Calculated properties

[r2SCAN shifted to the HSE06 gap with spin–orbit coupling] K4La3BiS8 [R-3m]: n(0) = 2.29, ε_inf = 5.25, RI at 589 nm = 2.46, long-wavelength birefringence = 0.162, birefringence Δn at 589 nm = 0.220, constringence = 9.0
[r2SCAN shifted to the HSE06 gap with spin–orbit coupling] PbSr5Te6 [C2/m]: n(0) = 2.56, ε_inf = 6.53, RI at 589 nm = 2.85, long-wavelength birefringence = 0.002, birefringence Δn at 589 nm = 0.007, direct absorption edge (α = 1 μm⁻¹) = 2.70 eV
[r2SCAN shifted to the HSE06 gap] CuLuSeS [P3m1]: n(0) = 2.73, ε_inf = 7.43, RI at 589 nm = 2.99, long-wavelength birefringence = 0.048, birefringence Δn at 589 nm = 0.074, direct absorption edge (α = 1 μm⁻¹) = 2.79 eV
[r2SCAN+rVV10 shifted to the HSE06 gap] InCuI4 [I-4]: n(0) = 2.21, ε_inf = 4.87, RI at 589 nm = 2.38, long-wavelength birefringence = 0.031, birefringence Δn at 589 nm = 0.065, direct absorption edge (α = 1 μm⁻¹) = 2.45 eV